[Ru(NO₃)(OH)(H₂O)₄] (solvent: water), octahedral, singlet, ligand bound by 1 O; ligand, in any protonation state: nitrate | B3LYP-D4/C-PCM with no outer waters | Ru–O(ligand) bond length: 2.115 angstrom | length of the Ru–O(H) bond: 2.059 angstrom | shortest Ru–O(aqua) bond length: 2.139 angstrom | longest Ru–water bond distance: 2.149 angstrom
aqueous [RuO(O2)(OH)3]⁻, trigonal bipyramidal, triplet, ligand bound by 1 O; ligand, in any protonation state: peroxide | B3LYP-D4/C-PCM with no outer waters (remark: a ligand is largely a radical, so the oxidation state is only formal) | Ru–O(ligand) bond length: 2.113 angstrom | bond distance between ruthenium and the oxo oxygen: 1.696 angstrom | shortest Ru–OH bond length: 1.874 angstrom | maximum Ru–OH bond distance: 1.978 angstrom